Task: estimate the LDA result for neutral V_Ge (site 6 of 7) in SiGe7 (Cm) (germanium-rich, 32 atoms/cell) (remark: doubtful: it includes the strain energy of another functional's geometry).
Answer: formation enthalpy 2.57 eV

Q: What does r2SCAN+D3(BJ) give for an ultrathin sheet of WMoS2Se2 (Cm) (N = 2 layers)?
A: The cleavage energy is 0.51 J/m^2.

Task: estimate the MACE-MPA-0 (machine-learned potential) result for a neutral Pt vacancy in Pt2Si (I4/mmm) (24-atom cell, Si-rich) (remark: doubtful).
Answer: formation enthalpy 0.44 eV

Q: What does r2SCAN give for an ultrathin sheet of niobium(IV) selenide (P63/mmc) (1 monolayer)?
A: The electronic density of states near the Fermi level (within about 0.2 eV) is 0.866 states/eV per atom.